With DFT-HSE06, we obtain for gamma-PdCl2 (P21/c, monoclinic) a calculated least direct gap of 2.46 eV.

Calculations on K2Ge2O3 (R-3m) with DFT-HSE06 yield a calculated least direct gap of 2.03 eV.

Calculations on monoclinic NaHg2TaF8 (P2/m, monoclinic) with DFT-HSE06 yield a calculated least direct gap of 4.88 eV, a calculated band gap with spin-orbit coupling of 4.82 eV, a density of 4.92 g/cm³ and an energy above competing phases of 11 meV/atom.

With r²SCAN+rVV10, we obtain for tetragonal Ag2AlBSe4 (I-4, tetragonal) a calculated least direct gap of 1.87 eV.

Calculations on trigonal SrMg5Sb2As2 (P-3m1, trigonal) with DFT-HSE06 yield a calculated least direct gap of 1.85 eV.

Calculations on tetragonal Pd2TeI2 (I41/amd, tetragonal) with DFT-HSE06 yield a calculated least direct gap of 1.35 eV.

With DFT-HSE06, we obtain for rhombohedral ZnBe4Se5 (R3m, rhombohedral) a calculated least direct gap of 3.95 eV.

With DFT-r2SCAN, we obtain for orthorhombic MgGa2Ge2O8 (Cmce, orthorhombic) a calculated least direct gap of 2.99 eV.

With DFT-r2SCAN, we obtain for orthorhombic KBa3Bi2H (Imm2, orthorhombic) a calculated least direct gap of 0.80 eV.

Calculations on In2TeSe2 (R3m) with DFT-HSE06 yield a calculated least direct gap of 0.35 eV.

Calculations on monoclinic ordered Cs0.5Li0.5N3 (P21/c, monoclinic) with DFT-HSE06 yield a calculated least direct gap of 5.91 eV.

Calculations on rhombohedral Ga2S3 (R-3m, rhombohedral) with DFT-HSE06 yield a calculated least direct gap of 1.45 eV. Experiment gives Ga2S3 (Cc) a band gap of 3.2 eV.

With DFT-HSE06, we obtain for Al(H2PO2)3 (R-3) a calculated least direct gap of 7.66 eV.

With r²SCAN+rVV10, we obtain for triclinic Zr(SCN)2S (P1, triclinic) a calculated least direct gap of 1.48 eV.

Calculations on orthorhombic RbLiCoH5 (Pmmm, orthorhombic) with DFT-r2SCAN yield a calculated least direct gap of 1.17 eV.

With DFT-HSE06, we obtain for rhombohedral RaPoO3 (R3c, rhombohedral) a calculated least direct gap of 3.03 eV, a density of 8.78 g/cm³ and an energy above competing phases of -44 meV/atom.

Calculations on hexagonal Cs3Nb2Br9 (P63/mmc, hexagonal) with DFT-HSE06 yield a calculated least direct gap of 1.19 eV.

With DFT-HSE06, we obtain for orthorhombic KLiO (Cmce, orthorhombic) a calculated least direct gap of 4.13 eV.

With DFT-HSE06, we obtain for orthorhombic SrPtS (Cmc21, orthorhombic) a calculated least direct gap of 1.79 eV.

Calculations on Ra3Ga2Se6 (C2/c) with DFT-HSE06 yield a calculated least direct gap of 2.78 eV.

With DFT-HSE06, we obtain for Hg2Mo2O7 (P-1) a calculated least direct gap of 3.67 eV.

With DFT-HSE06, we obtain for cubic LuAc2AlO6 (Fm-3m, cubic) a calculated least direct gap of 4.94 eV.

Calculations on trigonal ThZn2C2 (P-3m1, trigonal) with HSE06+D3 yield a calculated least direct gap of 1.48 eV and a density of 9.33 g/cm³.

Calculations on orthorhombic Rb2SrBeI6 (Cmc21, orthorhombic) with DFT-HSE06 yield a calculated least direct gap of 4.88 eV.

With DFT-HSE06, we obtain for hexagonal CaPb4(PO4)3(OH) (P63, hexagonal) a calculated least direct gap of 5.39 eV and a calculated band gap with spin-orbit coupling of 4.81 eV.

With DFT-r2SCAN, we obtain for orthorhombic RbKWO4 (Cmcm, orthorhombic) a calculated least direct gap of 5.24 eV.

With HSE06+D3, we obtain for HfSe2S (P21/m) a calculated least direct gap of 1.08 eV, a calculated band gap with spin-orbit coupling of 0.86 eV, a density of 7.25 g/cm³ and an energy above competing phases of -25 meV/atom.

Calculations on trigonal Th2N2S (P-3m1, trigonal) with DFT-HSE06 yield a calculated least direct gap of 2.59 eV, a density of 9.07 g/cm³ and an energy above competing phases of -295 meV/atom. In experiments on Th2N2S (P-3m1), the density is 9.04 g/cm³ (Ce2O2S type, X-ray density, X-ray diffraction).

With DFT-HSE06, we obtain for monoclinic KCuP2Se5 (P21/c, monoclinic) a calculated least direct gap of 2.33 eV.

With DFT-HSE06, we obtain for rhombohedral Li2BiSeBr3 (R3m, rhombohedral) a calculated least direct gap of 2.20 eV.

With DFT-HSE06, we obtain for tetragonal Y2ZrMoO8 (P4/nbm, tetragonal) a calculated least direct gap of 3.54 eV, a density of 5.48 g/cm³ and an energy above competing phases of 37 meV/atom.

With DFT-HSE06, we obtain for orthorhombic AlSBr (Pnma, orthorhombic) a calculated least direct gap of 3.73 eV.